DFT results

rev-vdW-DF2 gives an ordered monolayer of the thiol C11H25NS (R-SH → RS* + ½ H2, R = 11-aminoundecyl) on Cu(111) (clean surface) (3.64 molecules/nm², 1 per cell) (remark: not checked against measurements; without the metal adatoms that real thiolates bind) a monolayer formation energy per molecule from the uncoated substrate and the vapor (negative values favorable) of -2.09 eV and a monolayer formation energy per unit area from the uncoated surface and the gas (negative if favourable) of -7.6 eV/nm². rev-vdW-DF2 gives an ordered monolayer of the silanetriol C11H26O4Si (O-H* + R-Si(OH)3 → O-Si(OH)2R* + H2O, R = 11-hydroxyundecyl) on hydroxylated α-Al2O3(0001), with 15.3 bridging OH per nm² (3.41 molecules per nm², 2 per cell) (remark: not checked against measurements; the silanes aren't cross-linked) a monolayer formation energy per molecule from the uncoated substrate and the vapor (negative values favorable) of -1.26 eV and a monolayer formation energy per unit area from the uncoated surface and the gas (negative if favourable) of -4.3 eV/nm². rev-vdW-DF2 gives an ordered monolayer of the phosphonic acid C4H11O3P (R-PO(OH)2 → RPO3H* + ½ H2, R = butyl) on Mo(110) (clean surface) (4.09 molecules/nm², 2 per cell) (remark: not checked against measurements) a monolayer formation energy per molecule from the uncoated substrate and the vapor (negative values favorable) of -2.98 eV, a monolayer formation energy per unit area from the uncoated surface and the gas (negative if favourable) of -12.2 eV/nm² and a work function of the bare surface of 4.84 eV.